{"formula": "NbO6Sr2Yb", "sg": "#14", "xc": "RPBE", "formation energy from the elements [eV atom⁻¹]": -2.76}
{"formula": "S3Th2", "sg": "#62", "xc": "LDA", "formation energy from the elements [eV atom⁻¹]": -2.09, "measured": "formation enthalpy = -1082.7 kJ/mol (298 K)"}